First-principles data

At the RPBE ΔSCF on r2SCAN+rVV10 geometries level, a surface Mo atom (bonded to 10 Mo, and to N and Sn of the adsorbate; 0.2 Å above the adsorbate-free surface's top heavy atom; one of 2 alike) beside intact adsorbed Sn(NMe2)4 on bare (110)-oriented molybdenum surface (adsorbate coverage of 0.89 per nm²) (remark: its lab check passed, but had no case like this; at best metastable, as a reacted form is lower) shows a core-level Mo 3d5/2 binding energy (from the Fermi level, calibrated to one measured line) of 227.83 eV and a core-level Mo 3d5/2 binding-energy shift (relative to the substrate's own line) of -0.06 eV.
According to DFT (r2SCAN), the N_O defect in amorphous InGaZnO₄ with a low mass density of 4.75 g cm⁻³ (O site, d(Ga–O) = 1.86, 1.89 Å and d(In–O) = 2.23 Å in the defect-free cell) (remark: a learned potential made the glass; not checked against measurements, and a related check on crystals missed; the RPA puts such levels lower in energy; one site in one model; includes a lasting rearrangement of the glass) has a transition level below conduction band (+1/-1) of 0.80 eV.